Calculated properties

compound, case, functional, remark, 298 K reaction enthalpy [eV]
reaction Ni(CH2CHCH2)2(g) + H2(g) → Ni(s) + 2 CH3CHCH2(g), -, CCSD(T) with measured sublimation enthalpies, -, -1.40
reaction Cu(hfac)(vtms)(g) + 7/6 [AlH(CH3)2]3(g) → CuAl2(s) + Al(hfac)(CH3)2(g) + 1/2 Al(CH3)3(g) + vtms(g) + 7/2 CH4(g), "hfac: hexafluoroacetylacetonate, vtms: vinyltrimethylsilane, SiC5H12", ωB97M(2) with measured sublimation enthalpies and rev-vdW-DF2's formation energy of the solid, the same calculation in ωB97M-V missed its lab check, -2.75
reaction CoCp2(g) + 20 H2O(g) → Co(s) + 10 CO2(g) + 25 H2(g), -, ωB97M-V with measured sublimation enthalpies, this method missed its lab check, 6.40
reaction Ti(CH3)2Cp2(g) + 2 SiHCl3(g) + 6 H2(g) → TiSi2(s) + 6 C2H4(g) + 6 HCl(g), -, ωB97M(2) with measured sublimation enthalpies and rev-vdW-DF2's formation energy of the solid, the same calculation in ωB97M-V missed its lab check, 5.45
reaction 21/2 [AlH(CH3)2]2(g) + 3 [CuI]3(g) → Cu9Al4(s) + 8 Al(CH3)3(g) + 9 Al(CH3)2I(g) + 21/2 H2(g), -, ωB97M-V with measured sublimation enthalpies and rev-vdW-DF2's formation energy of the solid, this method missed its lab check, -3.36
the reaction MoF6(g) + 2 Al(CH3)3(g) → Mo(s) + 2 AlF3(g) + 3 C2H6(g), -, ωB97M(2) with measured sublimation enthalpies, the same calculation in ωB97M-V missed its lab check, -9.26
the reaction MoCl5(g) + 9 SiH2I2(g) → MoSi2(s) + 9/2 SiI4(g) + 5/2 SiCl2(g) + 9 H2(g), -, CCSD(T) with measured sublimation enthalpies and rev-vdW-DF2's formation energy of the solid, -, -2.92
the reaction TaH3Cp2(g) + 4 SiH3Cl(g) → TaSi2(s) + 2 CpH(g) + 2 SiH2Cl2(g) + 9/2 H2(g), -, CCSD(T) with measured sublimation enthalpies and rev-vdW-DF2's formation energy of the solid, -, -0.91
reaction 2 Ni(dmap)2(g) + SiH2I2(g) → Ni2Si(s) + 2 Hdmap(g) + 2 CH3N(CH3)CH2C(CH3)O(g) + H2(g) + I2(g), "Hdmap: 1-dimethylamino-2-propanol, dmap: 1-dimethylamino-2-propoxide", CCSD(T) with measured sublimation enthalpies and rev-vdW-DF2's formation energy of the solid, -, 0.95
reaction Co(Me-amd)2(g) + 2 SiH3CH3(g) → CoSi2(s) + 2 CH3CHNCH3(g) + C2H4(g) + 2 HCN(g) + 5 H2(g), "Me-amd: N,N'-dimethylacetamidinate", ωB97M(2) with measured sublimation enthalpies and rev-vdW-DF2's formation energy of the solid, the same calculation in ωB97M-V missed its lab check, 2.11
the reaction Sc(N(CH3)2)3(g) + SiH4(g) → ScSi(s) + 3 CH3NCH2(g) + 7/2 H2(g), -, CCSD(T) with measured sublimation enthalpies and rev-vdW-DF2's formation energy of the solid, -, 2.19
reaction Ni(iPr-dad)2(g) + 1/2 [Al(N(CH3)2)3]2(g) → NiAl(s) + 2 iPr-dad(g) + 3/2 HN(CH3)2(g) + 3/2 CH3NCH2(g), "iPr-dad: 1,4-diisopropyl-1,4-diazabutadiene", ωB97M-V with measured sublimation enthalpies and rev-vdW-DF2's formation energy of the solid, this method missed its lab check, 2.51